The (110) surface plane of zincblende AlSb (4.4 Å thick) was studied in DFT (LDA), where its surface energy equals 0.61 J/m².